Computed values

r2SCAN (VASP, relaxed) predicts that Sb for Ge in plane 3 (site 5, with 1 Ge and 3 Si as neighbours) at a contact of amorphous Ti0.50(Si,Ge)0.50 on Si0.5Ge0.5, wide sample 6 has an energy change on segregation from the bulk of -0.74 eV, a change in electron Schottky barrier height of -0.284 eV and a volume expansion caused by the dopant of 9.61 Å³.
r2SCAN (VASP, relaxed) predicts that the B_Si defect coordinated to 1 Ti and 4 Si at site 2 in plane 2 of Si/a-Ti0.50Si0.50 junction sample 26 has an energy change on segregation from the bulk of -0.786 eV, a change in electron Schottky barrier height of 0.0898 eV and a volume expansion caused by the dopant of -13.3 Å³.